DFT results

formula; space group; theory; E_f [eV atom⁻¹]
trigonal Cs3CaCd2F9; #164; r²SCAN; -3.07
tetragonal Zr2Pd3Au; #99; r²SCAN; -0.80